1. monoclinic zirconium oxide, substitutional La impurity at the Zr site, net spin 2 μB at charge +1 and 1 μB at charge 0: DD-r2SCAN (remark: the same atoms are lower as another defect; the host also self-traps holes; from an extrapolated curve; such barriers missed their lab check, and real ones can be far lower) classical h⁺ capture barrier (CCD curve crossing, q_initial = 0) 0.02 eV, Marcus barrier for hole capture in charge state 0 0.05 eV
2. anatase TiO2 in I41/amd, Co on Ti's site, net spin 3 μB at charge 0 and 4 μB at charge -1, in a metastable form at charge 0: DD-r2SCAN (remark: the same atoms are lower as another defect; a lower electronic state was found; such barriers missed their lab check, and real ones can be far lower) height of the crossing point above the initial-state minimum in the configuration coordinate diagram, electron capture at q = 0 0.89 eV, Marcus barrier for electron capture in charge state 0 0.89 eV
3. monoclinic hafnium dioxide, interstitial H neighboring a native O interstitial, net spin 1 μB at charge 0 and 0 μB at charge -1: DD-r2SCAN (remark: one charge is never the lowest (negative U); such barriers missed their lab check, and real ones can be far lower) height of the crossing point above the initial-state minimum in the configuration coordinate diagram, electron capture at q = 0 0.96 eV, Marcus barrier for electron capture in charge state 0 1.21 eV
4. wurtzite GaN in P63mc, Zn on Ga's site next to a vacancy of Ga, net spin 2 μB at charge 0 and 3 μB at charge -1, in a metastable form at charge 0: r2SCAN (remark: the same atoms are lower as another defect; may be a broken-symmetry spin state; the spin is unsure; from an extrapolated curve; such barriers missed their lab check, and real ones can be far lower) classical h⁺ capture barrier (CCD curve crossing, q_initial = -1) 0.01 eV